Simulation summary

Compound	Space group	Case	Theory	Electron work function [eV]
hexagonal Sn3Zr5	P63/mcm	(10-12)-oriented surface	r2SCAN+rVV10	4.09
Y2CoSn6	Cmmm	(041) surface, no spin	r2SCAN	3.95
monoclinic Pt2LaGe2	P21/c	(110)-oriented surface	r2SCAN	3.11
hexagonal Zn2Pd3Er	P63/mmc	(0001)-oriented surface	r2SCAN	4.38